DFT results

| Crystal | Case | Functional | Remark | ¹⁷O quadrupole coupling constant (C_Q) [MHz] |
|---|---|---|---|---|
| amorphous InGaZnO4 of low density (4.75 g/cm³) | O atom (bonded to 2 In and 1 Ga at 1.86 to 2.13 Å), defect-free, quenched sample 8 | LAK on r²SCAN geometries | such values missed their lab check; a learned potential made the glass | 4.29 |